DFT results

| crystal | symmetry | functional | closest Si–Si contact distance [Å] | nearest-neighbour Al–Si distance [Å] | nearest-neighbour Ho–Si distance [Å] |
|---|---|---|---|---|---|
| Ho₂AlSi₂ | Immm | r2SCAN meta-GGA | 2.38 | 2.61 | 2.98 |